Simulation summary

When SrCuSn (space group #194) is calculated with optB88-vdW, the DOS within ~0.2 eV of EF is 0.964 states/eV per atom, the Voigt–Reuss–Hill shear modulus is 17.96 GPa, the Hill-averaged Young's modulus is 47.09 GPa, the C11 is 80.06 GPa, the C12 is 39.26 GPa and the C13 is 33.16 GPa.
We ran LDA on MgTiZr2C (space group #123) and found that its DOS within ~0.2 eV of EF is 0.664 states/eV per atom.
When NbRu2 (space group I4/mmm) (on the lattice of MoRu2) is calculated with PBEsol, the DOS within ~0.2 eV of EF is 0.906 states/eV per atom, the average electron speed at the Fermi level is 4.101 10⁵ m/s, the Drude plasma energy ħω_p averaged over directions is 6.162 eV, the Drude ħω_p (ab-plane component) is 6.948 eV, the Drude ħω_p (c-axis component) is 4.168 eV and the direction-averaged ρλ is 7.029 10⁻¹⁶ Ω m².
We ran LDA on Ba2PdCu (space group #160) and found that its DOS within ~0.2 eV of EF is 0.898 states/eV per atom and its average electron speed at the Fermi level is 3.241 10⁵ m/s.
We ran MS1 on SrCa2LaNi (space group #123) ((100) biaxial strain, ε = -1.5%) and found that its DOS within ~0.2 eV of EF is 0.711 states/eV per atom, its E_strained − E_unstrained is 3.767 meV per atom and its avg. in-plane stress (+ = tension) is -1.053 GPa.
We ran LAK on AuBPAs (space group #25) and found that its DOS within ~0.2 eV of EF is 0.188 states/eV per atom and its average electron speed at the Fermi level is 7.591 10⁵ m/s.
When iridium (Ir) (space group #166) is calculated with TPSS, the DOS within ~0.2 eV of EF is 1.083 states/eV per atom and the average electron speed at the Fermi level is 5.299 10⁵ m/s.
We ran PBEsol on SrPdP (space group I41md) (-1.5% uniaxial strain along [100]) and found that its DOS within ~0.2 eV of EF is 0.418 states/eV per atom, its E_strained − E_unstrained is 1.390 meV per atom and its stress along the uniaxial loading direction (positive for tension) is -1.408 GPa.
When TiRuAl2 (space group #225) is calculated with HSE06, the DOS within ~0.2 eV of EF is 0.803 states/eV per atom, the degree of spin polarisation around EF is 80.05 % and the largest local spin magnetic moment μ_spin is 0.389 μ_B.
When Ca2PdAu (space group #225) ((110) biaxial strain, ε = -0.5%) is calculated with r²SCAN, the DOS within ~0.2 eV of EF is 0.462 states/eV per atom, the average electron speed at the Fermi level is 7.014 10⁵ m/s, the E_strained − E_unstrained is 0.330 meV per atom and the avg. in-plane stress (+ = tension) is -0.474 GPa.
We ran MN15-L on L12 TiCo3 (space group #221) ((111) biaxial strain, ε = -3.6%) (remark: doubtful) and found that its DOS within ~0.2 eV of EF is 0.798 states/eV per atom, its average electron speed at the Fermi level is 2.994 10⁵ m/s, its degree of spin polarisation around EF is -87.77 % and its largest local spin magnetic moment μ_spin is 1.409 μ_B.
We ran LDA on Ru2CuAl3 (space group #123) and found that its DOS within ~0.2 eV of EF is 0.348 states/eV per atom.
When ScTaB4 (space group #191) is calculated with WC, the DOS within ~0.2 eV of EF is 0.151 states/eV per atom.
We ran r²SCAN on CuTl2PSe2 (space group I-4m2) and found that its DOS within ~0.2 eV of EF is 0.079 states/eV per atom.
When Nb3TiRh2 (space group #99) is calculated with MS-B86bl, the DOS within ~0.2 eV of EF is 0.892 states/eV per atom.
When YZr2Ni (space group #99) is calculated with MS-PBEl, the DOS within ~0.2 eV of EF is 0.890 states/eV per atom and the average electron speed at the Fermi level is 3.040 10⁵ m/s.
We ran AM05 on V3Mo3Ge2 (space group R32) and found that its DOS within ~0.2 eV of EF is 0.414 states/eV per atom.
When TbSH (space group #129) is calculated with WC, the DOS within ~0.2 eV of EF is 2.356 states/eV per atom, the degree of spin polarisation around EF is -98.78 % and the largest local spin magnetic moment μ_spin is 5.894 μ_B.
When Ir2NiGa (space group #123) is calculated with LDA, the DOS within ~0.2 eV of EF is 0.787 states/eV per atom and the average electron speed at the Fermi level is 3.371 10⁵ m/s.
When WNbCN (space group Pmma) (on the lattice of TaNbCN) is calculated with PBEsol, the DOS within ~0.2 eV of EF is 0.293 states/eV per atom.
When Rh3In (space group Pm-3m) is calculated with rev-vdW-DF2, the DOS within ~0.2 eV of EF is 1.185 states/eV per atom and the average electron speed at the Fermi level is 2.868 10⁵ m/s.
When YMgAl (space group #74) (in the CaMgAl lattice) is calculated with HSE06, the DOS within ~0.2 eV of EF is 0.624 states/eV per atom.
We ran AM05 on WMo (space group #11) and found that its DOS within ~0.2 eV of EF is 0.535 states/eV per atom, its average electron speed at the Fermi level is 7.323 10⁵ m/s and its total-energy difference E − E_Cmmm is 0.70 meV per atom.
We ran rev-vdW-DF2 on 3R-tantalum(IV) sulfide ((0001) biaxial strain, ε = +2%) and found that its DOS within ~0.2 eV of EF is 0.835 states/eV per atom, its average electron speed at the Fermi level is 2.480 10⁵ m/s, its E_strained − E_unstrained is 12.91 meV per atom and its avg. in-plane stress (+ = tension) is 5.153 GPa.